Simulation summary

Task: estimate the r2SCAN+rVV10 result for a neutral Te vacancy in CsIn2Al2Sb3Te2 [P-4m2] (Te-rich).
Answer: defect formation energy 3.25 eV

Q: What does r²SCAN give for a neutral Ga vacancy in FeGa2S4 [I-4] (Ga-rich)?
A: The defect formation energy is 3.19 eV.

Task: estimate the r²SCAN result for a neutral Pd-site vacancy (V$_{Pd}$) in D024 HfPd$_3$ (Pd-rich).
Answer: defect formation energy 2.26 eV

Q: What does r²SCAN give for a neutral O-site vacancy (V$_{O}$) in Na$_3$B$_3$Te$_2$O$_{12}$ [Ia-3d] (O-rich)?
A: The defect formation energy is 1.88 eV.